* In2Se in P-3m1, No. 164: isotropic Eliashberg theory in r2SCAN superconducting temperature by isotropic Eliashberg theory 2.4 K
* Y4P3Se in I4/mmm, No. 139: isotropic Eliashberg theory in r2SCAN superconducting temperature by isotropic Eliashberg theory 0.0 K
* Y4P3 in R-3m, No. 166: isotropic Eliashberg theory in r2SCAN superconducting temperature by isotropic Eliashberg theory 0.0 K
* Sc3Bi2Se in Fddd: isotropic Eliashberg theory in r2SCAN superconducting temperature by isotropic Eliashberg theory 0.0 K